Calculated properties

| Compound | Space group | System | Functional | Remark | Result |
|---|---|---|---|---|---|
| V segregant at the Σ3 (112)[1$\bar{1}$0] STGB in bcc Mo | - | solute at the Mo site with the most free volume, 1 atom per 0.73 nm² | r2SCAN | this method missed its lab check | solute segregation energy, referenced to a substitutional site in bulk Mo (negative values favour segregation) 0.16 eV |
| a-In–Ga–Zn–O with cation ratio In:Ga:Zn = 2:3:1 | - | In atom (bonded to 5 O at 2.05 to 2.26 Å), defect-free, melt-quenched sample 6 | r2SCAN with semicore states | such values missed their lab check, which had only other elements; a learned potential made the glass; the sign means little, as η is near 1 | QCC C_Q for In-115 179 MHz |
| Mo5Si3 | I4/mcm | W5Si3-type structure, in shear on (010) along [001], other stresses relaxed | r2SCAN | - | energy increase ΔE relative to the unsheared crystal at 21% shear strain 188.9 meV per atom; energy increase ΔE relative to the unsheared crystal at 24.5% shear strain 240.9 meV per atom; energy increase ΔE relative to the unsheared crystal at 28% shear strain 293.4 meV per atom; energy increase ΔE relative to the unsheared crystal at 31.5% shear strain 343.1 meV per atom |
| alpha-quartz silica | P3$_2$21, trigonal | Zr$_{\mathrm{Si}}$–Zr$_{\mathrm{Si}}$ pair, charge +1, spin 1/2, about C1 symmetry, nucleus: Si with 4 O at 1.59 to 1.63 Å, 3.5 Å from the atom with the most spin | PBEsol on HSE06 geometries | - | N↑ − N↓ in the atom's Voronoi cell 0.000 electrons |
| clean rutile SnO$_2$ (110) surface | - | ordered monolayer of the carboxylic acid C8H8O2 (R-COOH → RCOO* + H*, R = benzyl, H* on a surface anion), molecular coverage 2.33 nm⁻², 1 per periodic cell | BEEF-vdW on rev-vdW-DF2 geometries | this kind of calculation missed its lab check; sensitive to the slab's thickness; such changes were mostly too negative | work function change upon coating (vacuum level shift, no band bending) -2.14 eV |
| monoclinic hafnium oxide | P2$_1$/c, monoclinic | Ta$_{\mathrm{Hf}}$–La$_{\mathrm{Hf}}$ pair, charge +1, spin 1/2, about C1 symmetry, nucleus: Hf with 7 O at 2.02 to 2.49 Å, 2.04 Å from the atom with the most spin | DD-PBE0 on HSE06 geometries | - | N↑ − N↓ in the atom's Voronoi cell -0.013 electrons |
| amorphous InGaZnO$_4$ surface at a coverage of 6.9 OH per nm² | - | N atom (bonded to H, C and Si) of intact adsorbed SiH2(NHtBu)2, coverage = 0.43/nm2 | r2SCAN+rVV10 | one small patch, and a learned potential made the glass; the surface is metastable, as it has a lower form; a bond of the surface opens | length of the N–H bond 1.01 angstrom; length of the N–C bond 1.47 angstrom; length of the N–Si bond 1.72 angstrom; height relative to the topmost heavy atom of the surface before adsorption 2.6 angstrom |
| Ni substituting for one Si atom 5.4 Å below the Si-terminated (021) surface of TiSi$_2$ in the C49 structure | - | b the longest axis and a the shortest | rev-vdW-DF2 | this method missed its lab check on pure metals; the real surface would probably be partly covered by its own adatoms; not fully relaxed | substitutional defect formation energy E$_f$ (μ_Ni from ferromagnetic bulk Ni, μ_Si from bulk Si) 0.55 eV |
| baddeleyite (zirconia) | - | Ta$_{\mathrm{Zr}}$–Ge$_{\mathrm{Zr}}$ pair, q = -1 | r2SCAN | such values missed their lab check | O 1s binding energy shift relative to defect-free bulk in the initial-state approximation (single atom 1.5 Å from the defect centre) -0.24 eV; O 1s binding energy shift relative to defect-free bulk in the initial-state approximation (single atom 1.6 Å from the defect centre) -0.43 eV; O 1s binding energy shift relative to defect-free bulk in the initial-state approximation (single atom 2.3 Å from the defect centre) -0.22 eV; O 1s binding energy shift relative to defect-free bulk in the initial-state approximation (single atom 2.7 Å from the defect centre) 0.04 eV; oxygen 1s initial-state core-level shift (CLS) in binding energy with respect to the pristine crystal, for the one atom with the lower value among 2 inequivalent types 2.8 Å from the center of the defect -0.10 eV; initial-state O 1s core-level binding energy shift relative to the pristine crystal for an atom 2.8 Å from the defect center (higher value of 2 inequivalent site types at that distance) -0.04 eV |
| amorphous In-Ga mixed oxide with a molar In-to-Ga ratio of 1:5 | - | metal atom (of those within 4 Å) whose 1s level changes most at interstitial H (charge +1) | r2SCAN ΔSCF | not checked against measurements; a learned potential made the glass; some sites include a lasting rearrangement of the glass | site-to-site variation (1σ) in the Ga 2p core-level shift across the 24 sites where the atom in question is Ga 0.27 eV; site-to-site variation (1σ) in the In 3d core-level shift across the 8 sites where the atom in question is In 0.25 eV |
| Ru(CH3)Cp(CO)2 adsorbed on Ru(0001) precovered with 7.5 NH per nm² | - | simulation cell of 1.59 nm² in the surface plane | optB88-vdW//rev-vdW-DF2 | the same calculation in rev-vdW-DF2 missed its lab check on clean surfaces; the layer has a lower arrangement that the search missed | surface binding energy of the adsorbate, E$_b$ (negative if bound) -2.02 eV |
| (0001) surface of β-Si$_3$N$_4$ bearing 6.0 NH$_2$ and 6.0 NH per square nanometer | - | band of the antisymmetric N-H stretch of weakly hydrogen-bonded NH2 bonded to Hf and Si (the higher in wavenumber of 2 such; one mode per cell) at the reacting site before the step N-HfCl(NH2)2* + NH3 → N-Hf(NH2)3* + HCl (earlier: HfCl4 binds at N-H and loses Cl as HCl, then NH3 replaces the grafted group's Cl with NH2, releasing HCl (twice)), lateral cell size 1.5 nm² | rev-vdW-DF2 | - | mean length of the bonds involved in the stretch 1.021 angstrom |
| oxygen interstitial near the heterointerface of an amorphous Al$_2$O$_3$ film on amorphous InGa$_3$Zn$_2$O$_8$ | - | depth of 0.2 Å in amorphous InGa$_3$Zn$_2$O$_8$ from interface 1, 1 O neighbor(s) in charge state +2, 2 Ga and 2 Zn neighbor(s) in charge state -2 | HSE06 | one site in one model; includes a wider rearrangement of the stack; the defect moves or rebonds away from this site; its depth differs with its charge; this method missed its lab check | effective electron correlation energy, U_eff, of the defect in charge state 0 0.35 eV |
| amorphous In-Zn mixed oxide with a molar In-to-Zn ratio of 5:1 | - | O atom (bonded to 1 In and 3 Zn; 3.21 Å from the defect) at an O vacancy holding one H (charge +1; as H on metal; the missing O was bonded to 3 In and 1 Zn; nearest metals In at 2.1 Å, In at 2.2 Å, In at 2.6 Å, Zn at 3.3 Å and In at 3.4 Å) | r2SCAN | such values missed their lab check; a learned potential made the glass | NQCC C_Q for ¹⁷O 3.04 MHz; quadrupole asymmetry parameter η 0.74 |
| sixfold-coordinated site on ScF$_3$(100) | - | reaction ScI2* + F* + SiI4(g) → ScI3* + SiFI3(g) at a top Sc atom (originally bonded to 6 F), lateral cell area of 1.62 nm² | r2SCAN+rVV10 | not checked against measurements; a state may be metastable | reaction energy of ligand uptake 0.31 eV |
| zinc-blende indium phosphide | - | N$_{\mathrm{P}}$–Be$_{\mathrm{In}}$ pair, minimum-energy configuration at every charge state | HSE06 | - | variation in defect formation energy with Fermi level at the top of the valence band, charge state +2, isotropic volume change of -1.5% 100 meV; variation in defect formation energy with Fermi level at the top of the valence band, charge state +2, isotropic volume change of +1.5% -112 meV; E$_f$(ε) − E$_f$(0) for charge state q = +2 with E$_F$ at the VBM, biaxial strain ε = +2% in the (001) plane, most favorable orientation 23 meV; strain-induced shift in formation energy for the lowest-energy defect orientation, uniaxial stress along [110], -1% strain, q = +2, E$_F$ = E$_{VBM}$ 76 meV; strain-induced shift in formation energy for the lowest-energy defect orientation, uniaxial stress along [110], +1% strain, q = +2, E$_F$ = E$_{VBM}$ -3 meV |
| gaseous TaCl4(OPh) | - | name: tetrachloro(phenoxo)tantalum | binary-encounter-Bethe (BEB) theory on G0W0 levels//ωB97X-D3(BJ) | not checked against measurements | k$_{ion}$ (Maxwellian electrons, k$_{BT}$ = 2 eV) 7.5e-16 m³/s; k$_{ion}$ (Maxwellian electrons, k$_{BT}$ = 3 eV) 6.5e-15 m³/s; k$_{ion}$ (Maxwellian electrons, k$_{BT}$ = 5 eV) 4.4e-14 m³/s; k$_{ion}$ (Maxwellian electrons, k$_{BT}$ = 10 eV) 2.3e-13 m³/s |
| tetragonal Fe1 Ni1 | P4/mmm, tetragonal | cleavage on the (001) plane, L10, fracture between atomic planes spaced 1.77 Å apart, exposing Ni on one face and Fe on the other | PBEsol | - | largest site magnetic moment with the two halves pulled rigidly apart by 1.4 Å 2.77 μ_B; largest site magnetic moment with the two halves pulled rigidly apart by 1.9 Å 2.76 μ_B; largest site magnetic moment with the two halves pulled rigidly apart by 2.6 Å 2.74 μ_B; largest site magnetic moment with the two halves pulled rigidly apart by 3.6 Å 2.73 μ_B; max. atomic magnetic moment (rigid cleavage, fully separated) 2.72 μ_B |
| zinc-blende boron nitride | - | Mn$_{\mathrm{i}}$ | r2SCAN with HSE06 band edges | a lower state may be missing; less sure for a partly filled d or f shell; an unsure finite-size correction; the host's gap may be too narrow | double donor level (2+/1+) above E$_v$ 1.08 eV; double donor level (2+/1+) below E$_c$ 4.71 eV |
| hexagonal lanthanum oxide | P$\bar{3}$m1, trigonal | Zr$_{\mathrm{La}}$–F$_{\mathrm{O}}$ pair, charge +1, spin 1/2, on the O site with 6 La at a mean 2.73 Å, about C1 symmetry, nucleus: F with 5 La at 2.62 to 2.92 Å and 2 O at 2.95 to 3.00 Å, part of the defect, 3.32 Å from the atom with the most spin | DD-PBE0 on HSE06 geometries | - | ¹⁹F isotropic hyperfine interaction A$_{iso}$ 11.8 MHz; ¹⁹F axial hyperfine parameter (A∥ − a$_{iso}$)/2 2.11 MHz; N↑ − N↓ in the atom's Voronoi cell 0.004 electrons |
| the reaction ZrF4* + AlI3* → AlFI3* + ZrF3* on Al-terminated D023-ZrAl3(110) | - | - | harmonic transition-state theory on optB88-vdW//rev-vdW-DF2 | the same calculation in rev-vdW-DF2 missed its lab check on barriers; close to its periodic image, so may depend on the cell's size; further bonds break past the saddle | log10 of the forward rate coefficient in s⁻¹ per surface site at 200 °C, for unit coverages of the reactants -0.8; log10 of the forward rate coefficient in s⁻¹ per surface site at 300 °C, for unit coverages of the reactants 1.8; log10 of the forward rate coefficient in s⁻¹ per surface site at 400 °C, for unit coverages of the reactants 3.7; log10 of the reverse rate constant in s⁻¹ at 300 °C, per site at unit coverages 13.1 |
| the reaction Ir(acac)3* → Ir(acac)2* + acac* on Ir(211) precovered with 4.4 Al per nm² | - | 1.82 nm² cell, acac: acetylacetonate | optB88-vdW//rev-vdW-DF2 | the same calculation in rev-vdW-DF2 missed its lab check on clean surfaces' barriers; DFT didn't follow the whole path | barrier height from the adsorbed reactant to the transition state 0.88 eV; E$_{TS}$ − E(gas-phase reactant) -2.15 eV |
| an O vacancy with added H near the interface of amorphous HfO2 on amorphous InGaZnO4 | - | 2.0 Å into the amorphous InGaZnO4 from interface 2 | HSE06 | one site in one model; a nearby site is lower; a lower state of another sort isn't counted; a lower structure may be missing; the passivant doesn't stay bonded at the defect; includes a wider rearrangement of the stack; its depth differs with its charge; not checked against measurements | binding energy with respect to atomic H (positive = exothermic binding) at E$_F$ = E$_V$ of amorphous InGaZnO$_4$ 5.37 eV; E$_b$(H) at E$_F$ = midgap of a-InGaZnO$_4$ (vs. free H atom, E$_b$ > 0 means bound) 4.06 eV; dissociation energy for release of a free H atom, E$_F$ = E$_{CBM}$ of a-InGaZnO$_4$ 2.75 eV |
| HCOOH adsorbed on the clean GaAs(110) surface | - | associative (non-dissociative) adsorption at 0.74 nm⁻² | r2SCAN+rVV10 | - | length of the shortest adsorbate-to-surface O-Ga bond 2.06 angstrom; maximum change in C–O bond length upon adsorption -0.042 angstrom; maximum change in O–H bond length upon adsorption 0.027 angstrom; maximum change in C–H bond length upon adsorption -0.005 angstrom |